Computed values

According to r²SCAN+rVV10, initially clean Cu(111) after adsorption of 6.1 O atoms per nm² (periodic surface cell, 0.66 nm² in area) (remark: from a provisional projection) has a mean O-Cu ICOHP (added O bonded to 3 Cu, in an hcp hollow) of -2.53 eV and a mean O-Cu bond order ICOBI (added O bonded to 3 Cu, in an hcp hollow) of 0.31.